Calculated properties

r2SCAN+rVV10 on r2SCAN geometries run on bare α-quartz SiO₂(0001) surface, its dangling bonds closed by Si–O–Si bridges, with HCl added (7.0 per nm²), recoil ejection of HCl from the surface, HCl kicked as a whole along the outward surface normal, no covalent bonds to the surface, Cl outermost, 1.44 nm² cell, 0 K (remark: not checked against measurements) finished: frozen-atom removal energy (to take neutral HCl far away with every atom frozen) = 0.35 eV
r2SCAN+rVV10 on rescaled r2SCAN geometries run on AuAl₂ (gold dialuminide) (Fm-3m), Br bound to the Al vacancy, Br neighboring 4 Au and 6 Al, vacancy creation included, reference states: Br₂(g) for added Br, elemental aluminum for removed Al (remark: not checked against measurements) finished: solution energy (without zero-point energy) = 2.19 eV, solution energy (with zero-point energy from r2SCAN) = 2.20 eV
HISS run on CaF2 (Fm-3m), vacancy of Ca, net spin 1 μB at charge +1 and 0 μB at charge 0 (remark: one vibration describes it poorly; such values missed their lab check) finished: effective phonon energy (charge +1, along the +1/0 configuration coordinate) = 43 meV, Huang Rhys factor (charge 0, from the geometry of charge +1) = 110, effective phonon energy (charge 0, along the +1/0 configuration coordinate) = 33 meV, emission width at 0 K (electron capture at charge +1) = 0.99 eV
GGA-PBEsol run on 4H-SiC (P63mc), Ir on C's site, 4H polytype, quasi-cubic (k) C site, charge -1, Ir relaxed off the site (remark: from a small supercell, whose images affect the defect strongly) finished: on-site force constant of Ir (softest direction) = 23.3 eV/Å², on-site force constant of Ir (intermediate direction) = 24.0 eV/Å², on-site force constant of Ir (stiffest direction) = 31.3 eV/Å²
r2SCAN on HSE06 geometries run on wurtzite AlN (P63mc), Mo on Al's site, charge 0, spin 1/2, about Cs symmetry, nucleus: Mo with 5 N at 1.98 to 2.63 Å, part of the defect and with the most spin (remark: the ground state is unsure) finished: net spin on the atom (in its Voronoi cell) = 0.780 electrons
HSE run on MgO (magnesium monoxide), N_{O}-Na_{Mg} pair, charge +3, spin 1/2, about C1 symmetry, nucleus: O with 1 N at 1.36 Å, 3 Mg at 2.12 to 2.34 Å and 1 Na at 2.21 Å, 1.36 Å from the atom with the most spin finished: isotropic ¹⁷O hyperfine coupling a = -18.5 MHz, axial ¹⁷O hyperfine coupling b (A∥ = a + 2b) = -31.0 MHz, quadrupole coupling eQVzz/h of ¹⁷O = -13.2 MHz, field-gradient asymmetry η = 0.42, net spin on the atom (in its Voronoi cell) = 0.166 electrons, net s spin on the atom (in its PAW sphere) = 0.003 electrons
r2SCAN with HSE06 band edges + a hydrogenic model with r2SCAN's band mass run on ordered Mg₀.₁₂₅Zn₀.₈₇₅Se (F-43m), In_{Mg} center, alloy with an ordered atomic arrangement (remark: the host's gap may be too narrow; this method missed its lab check) finished: transition level above valence band (+1/0) = 2.47 eV, transition level below conduction band (+1/0) = 0.02 eV
GGA-PBEsol run on Ni (nickel) (Fm-3m), freestanding 0.49 nm thick membrane with (110) surface orientation, made, 4-atomic-layer-thick film (remark: not checked against measurements) finished: excess energy over the bulk crystal (0 K) = 0.726 eV/atom, excess energy per nominal surface area (0 K) = 2.74 J/m²
ωB97X-D3(BJ) run on gaseous Ti(CH3O)2F2 finished: dipole moment = 4.18 D
PBE0-D3(BJ)/SMD//B3LYP-D4 with no outer waters run on aqueous conversion of [Co(H3SiO4)(OH)(H2O)4]⁺ (octahedral, singlet, ligand bound by 1 O, protonated at O ×3) to [Co(H3SiO4)(OH)(H2O)4]⁺ (octahedral, quintet, ligand bound by 1 O, protonated at O ×3), ligand, in any protonation state: silicate (remark: not checked against measurements) finished: standard Gibbs energy change at 25 °C = -31.7 kJ/mol
TASK run on interstitial H near the Ge(001)/Al₂O₃ interface, 1.8 Å into the amorphous Al2O3 from interface 1, the upper (001) face of Ge against Al2O3, bonded to 1 O at charge +1, bonded to 1 O at charge -1 (remark: one site in one model; the H stays a proton, with its electrons on the stack's own atoms; the same calculation in HSE06 missed its lab check) finished: transition level above valence band of Ge (+1/-1) = 0.39 eV
LAK on r2SCAN geometries run on amorphous In-Ga oxide (In:Ga = 1:5), Ga atom (bonded to 5 O; 3.69 Å from the defect) at an O vacancy (charge +2; the missing O was bonded to 3 Ga; nearest metals Ga at 1.8 Å, Ga at 1.9 Å, Ga at 3.3 Å, Ga at 3.5 Å and Ga at 3.6 Å) (remark: such values missed their lab check; a learned potential made the glass; includes a lasting rearrangement of the glass) finished: quadrupole coupling C_Q of ⁷¹Ga = 21.8 MHz
RPBE on rescaled r2SCAN geometries run on MoP (molybdenum monophosphide) (P-6m2), freestanding 3.02 nm thick membrane with (0001) surface orientation, made, 19 atomic layers, Mo-terminated on both sides, ordered N adlayer of 5.5 atoms/nm² on the top surface (remark: not checked against measurements) finished: adsorption energy per N atom (against ½ N2, negative if bound, without zero-point energy) = -1.57 eV
LC-ωPBE-D3(BJ)/SMD//B3LYP-D4 run on transformation of S(O)₂(OH)(OOH) plus SiH(OH)₂(GeH₃) into H₂SO₄ plus SiH(OH)₂(OGeH₃) under aqueous conditions, 1 molar in pure water, molecules treated as undissociated, explicit solvent omitted (remark: checked against only a few measurements) finished: Gibbs energy of reaction at 25 °C = -493.1 kJ/mol
harmonic transition-state theory on rev-vdW-DF2 run on the reaction Ir(EtCp)(chd)* → Ir(chd)* + (EtCp)* on Ir(111) precovered with 3.7 NH per nm², 1.61 nm² cell, chd: 1,3-cyclohexadiene (remark: this method missed its lab check on clean surfaces' barriers; the layer has a lower arrangement that the search missed; the search may have missed a lower arrangement of the layer; any barrier to entering the layer is left out; DFT didn't follow the whole path; the saddle is mainly another motion than the bond's breaking; may be too fast, as any rise to the separated fragments isn't counted) finished: log10 of the reaction probability per collision from the gas (300 °C, if the layer doesn't block it) = -6.8
LAK on r2SCAN geometries run on amorphous phase of In-Ga-Zn-O with 1:3:6 cation stoichiometry, O atom (bonded to 1 In and 2 Ga; to 1 In, 1 Ga and 1 Zn without the defect; 1.63 Å from the defect) at an O vacancy (charge +2; the missing O was bonded to 2 Ga and 1 Zn; nearest metals Ga at 1.8 Å, Zn at 1.9 Å, Ga at 2.7 Å, In at 3.1 Å and Zn at 3.1 Å) (remark: such values missed their lab check; a learned potential made the glass) finished: quadrupole coupling C_Q of ¹⁷O = 5.04 MHz
ωB97X-D3(BJ) run on gaseous In(OH)2F finished: dipole moment = 0.23 D
HSE run on α-aluminum(III) oxide, Zn_{Al}-V_{Al} pair, charge -2, spin 1, about C1 symmetry, nucleus: Zn with 6 O at 1.93 to 2.20 Å, part of the defect, 3.75 Å from the atom with the most spin (remark: the isotropic part lacks core polarization) finished: isotropic ⁶⁷Zn hyperfine coupling a = -11.9 MHz, axial ⁶⁷Zn hyperfine coupling b (A∥ = a + 2b) = 1.95 MHz
harmonic transition-state theory on RPBE//rev-vdW-DF2 run on reaction Mo(C6H6)2* → Mo(cyclo[CCHCHCHCHCH])(C6H6)* + H* on Mo(321) precovered with 10.8 O per nm², lateral cell area: 1.67 nm² (remark: any barrier to entering the layer is left out; may be too fast, as any rise to the separated fragments isn't counted) finished: log10 of the reaction probability per collision from the gas (300 °C, if the layer doesn't block it) = -11.4
optB88-vdW//rev-vdW-DF2 run on dissociation of Mo(NH₃)(CO)₅* into Mo(CO)₅* and NH₃* on Mo/N-terminated β-Mo₂N(001) (remark: the same calculation in rev-vdW-DF2 missed its lab check; only an estimate, as no saddle converged; further bonds break past the saddle) finished: activation barrier from the adsorbed reactant = 1.03 eV
r²SCAN run on amorphous phase of In-Ga-Zn-O with 1:3:2 cation stoichiometry, Zn atom (bonded to 4 O; 3.66 Å from the defect) at an O vacancy holding one H (charge -1; as H on metal; the missing O was bonded to 2 Ga and 1 Zn; nearest metals Ga at 1.5 Å, Ga at 1.6 Å, Zn at 2.0 Å, Ga at 3.5 Å and Zn at 3.5 Å) (remark: such values missed their lab check; a learned potential made the glass; metals trap two of the electrons, and in HSE06 such forms are almost never as stable as charge +1) finished: quadrupole coupling C_Q of ⁶⁷Zn = -25.8 MHz, field-gradient asymmetry η = 0.07
HSE06 ΔSCF on r2SCAN+rVV10 geometries run on H-covered Si(100)-p(2×1) with all dimers doubly occupied (one H per dimer Si), N atom (in a molecule with no bond to the surface; bonded to 2 C and Ta; N-C 1.45 Å, N-Ta 1.98 Å) of intact adsorbed Ta(NMe2)5, at a coverage of 0.85/nm² (remark: not checked against measurements) finished: core-level N 1s binding-energy shift (relative to N bonded to 2 C and Ta in gaseous Ta(NMe2)5, 1.45, 1.45 and 1.98 Å from its heavy neighbours) = -0.68 eV
r²SCAN run on Ge-doped cubic BN (F-43m) with 1.56% of the N sites substituted (1.3×10²¹ cm⁻³), regular array of uncharged dopant atoms, r2SCAN-optimized cell of the undoped host, site point group 3m, spin-orbit effects omitted (remark: not checked against measurements; another form is close in energy, and other methods may prefer it) finished: shift on doping of the lowest level into which the valence band edge splits (majority spin) = -0.185 eV, spectral weight of the lowest level into which the valence band edge splits (majority spin) = 84 %, shift on doping of the second-lowest level into which the valence band edge splits (majority spin) = 1.763 eV, spectral weight of the second-lowest level into which the valence band edge splits (majority spin) = 8 %
RPBE + transition-state theory with r2SCAN vibrations run on IrSi (iridium monosilicide) (Pnma), V_{Ir} center (remark: the same calculation in r2SCAN missed its lab check on diffusion in compounds; the perfect crystal would probably distort at 0 K; a lower path may exist; the crystal distorts easily, so it may depend on the cell; an unusually small prefactor, for which the harmonic approximation is untested) finished: log10 of the defect's own diffusion coefficient in cm²/s at 300 °C (along b) = -27.2